| crystal | space group | case | functional | result |
|---|---|---|---|---|
| Ge3Si2 | R-3m | +1.5% biaxial strain in the (0001) plane | GFN1-xTB (tight binding) | volume per atom 24 Å3/atom |
| OsSi2 | P4/mmm | - | DFT-PBEsol | bulk modulus B 203 GPa |
| AuP2 | P21/c | - | DFT-PBEsol | Debye temperature (elastic) 271.2 K |
| Al3BN4 | P-43m | at 6 GPa | r²SCAN+D4 | static relative permittivity 9 |